Computed values

rev-vdW-DF2 run on SiHBr2 on the (111) surface of molybdenum (remark: some starts fell apart, so it may be short-lived) finished: shortest bond from adsorbate Br to surface Mo = 2.78 Å, shortest bond from adsorbate Si to surface Mo = 2.35 Å, shortest bond from adsorbate H to surface Mo = 2.06 Å, Br-Si bond length within the adsorbate = 2.39 Å, Si-H bond length within the adsorbate = 1.60 Å